MeOH adsorbed on β-Si3N4(0001) with 6.0 Cl and 6.0 NH per nm², coverage 0.67 per nm², intact
functional: ωB97M-V//r2SCAN+rVV10
remark: not checked against measurements
adsorption energy (negative if bound): -0.26 eV

AlMe2(OiPr) adsorbed on bare GaN(10-10), molecular adsorption, coverage 1.01 nm⁻²
functional: HSE06-D3//r2SCAN+rVV10
remark: not checked against measurements; counts from the monomer, though the vapour can be largely dimers; at best metastable, as a reacted form is lower in r2SCAN+rVV10
adsorption energy (negative if bound): -3.71 eV

adsorbed CHF3 on clean In0.5Ga0.5As(110), molecular adsorption, coverage 0.69 nm⁻²
functional: HSE06-D3//r2SCAN+rVV10
remark: the same calculation in r2SCAN+rVV10 missed its lab check; the alloy is an ordered stand-in
adsorption energy (negative if bound): -0.28 eV

C6H6-precovered Mo(110) (1.7 C6H6 per nm²) with adsorbed CH3CH2I, lateral cell area: 1.75 nm²
functional: RPBE//rev-vdW-DF2
remark: the same calculation in rev-vdW-DF2 missed its lab check on clean surfaces
adsorption energy (negative if bound): -0.23 eV